First-principles data

When La3YO6 [R-3] is calculated with DFT-r2SCAN, the bulk elastic modulus is 125 GPa.
When WN(0001) on monoclinic HfZrO4(102) [ferroelectric hafnia (210)] is calculated with r2SCAN+rVV10 (remark: this method failed a lab check: work of separation), the ideal work of separation (W_sep) is 2.30 J/m2.
We ran r2SCAN+rVV10 with HSE06 band edges on monolayer TiS3 on NiTe2 (remark: this method failed a lab check: a barrier's change between two contacts, against spectra) and found that its n-type Schottky barrier height is 0.308 eV and its p-type Schottky barrier height is 0.808 eV.
When TaTe4(100) on BAsO4(100) is calculated with r2SCAN+rVV10 (remark: this method failed a lab check: work of separation), the ideal work of separation (W_sep) is 0.170 J/m2.
When Ba2HgIn3 [Cm] is calculated with the RPA on formation and cohesion (on r2SCAN's orbitals), the atomisation energy per atom within the random phase approximation (RPA) is 2.45 eV per atom.
We ran r2SCAN with hybrid band edges on a GaN channel with an a-Al0.8Ho0.2O1.5 dielectric (remark: a learned potential made the glass; 4f levels left out) and found that its valence-edge offset (barrier for holes) is 1.21 eV.
We ran DFT-r2SCAN on the interface between Ru3Zr and a-Al2O3 (remark: a learned potential made the glass; this method failed a lab check: effective work function on HfO₂) and found that its effective work function of the metal on the dielectric is 4.19 eV.
We ran r2SCAN+rVV10 on CaF2(110) on orthorhombic perovskite BaTiO3(010) and found that its ideal work of separation (W_sep) is 1.02 J/m2, its shortest interatomic distance across the interface is 2.23 Å and its interfacial dipole energy is -0.998 eV.
When P-6m2 GaSe(0001) on P63mc ZnS(0001)A [4H polytype] is calculated with r2SCAN+rVV10, the ideal work of separation (W_sep) is 0.187 J/m2, the shortest interatomic distance across the interface is 3.38 Å and the interfacial dipole energy is -0.00563 eV.
When F-43m CdSe(111)A on P63/mmc MoS2(0001) is calculated with r2SCAN+rVV10, the ideal work of separation (W_sep) is 0.351 J/m2, the shortest interatomic distance across the interface is 3.17 Å and the interfacial dipole energy is 0.136 eV.
When the Tl(0001)/monolayer PdS2 junction is calculated with r2SCAN+rVV10 with HSE06 band edges (remark: this method failed a lab check: a barrier's change between two contacts, against spectra), the n-type Schottky barrier height is 0.442 eV and the p-type Schottky barrier height is 1.80 eV.
When Ni(100) on cubic TaN(100) is calculated with r2SCAN+rVV10, the ideal work of separation (W_sep) is 3.37 J/m2, the shortest interatomic distance across the interface is 2.23 Å and the contact potential difference is 1.90 eV.